Simulation summary

compound  functional  remark  total dielectric constant (electronic + ionic)
amorphous Al30Zn29In24Si17 oxide  r2SCAN meta-GGA  a learned potential made the glass  10.1
amorphous Ga-doped In2O3 (6 cation % Ga)  r2SCAN meta-GGA  a learned potential made the glass  15.0
a-TaAlZrOx (Ta:Al:Zr = 65:27:8)  r2SCAN meta-GGA  a learned potential made the glass  14.1
a-InZnAlOx (In:Zn:Al = 50:35:15)  r2SCAN meta-GGA  a learned potential made the glass  14.9